DFT results

Task: estimate the PBEsol result for In substituting for Ga (site 2 of 3) in Ga6AlSb7 [Imm2] (1 in 12).
Answer: energy of substitution 0.18 eV

Q: What does PBEsol give for the (110) surface plane of Mo₄Ta₅ [I4/mmm] (13.6 Å thick film)?
A: The work function φ is 4.76 eV.

Q: What does BEEF-vdW give for the (010) surface of Al2Cu [P21/m] (8.4 Å film) (remark: doubtful)?
A: The D(E) averaged from about 0.2 eV below to about 0.2 eV above E_F is 0.292 states/eV per atom.

Q: What does PBEsol give for an Ag dopant on a Pd site (Ag_Pd) in Zn₂PdMg₅ [Fmmm] (1 of 4 replaced) (remark: doubtful: the k-mesh, or the interpolation on it, may be too coarse)?
A: The a-axis length is 9.739 Å, the unit cell dimension b is 9.837 Å and the c-axis lattice parameter is 12.49 Å.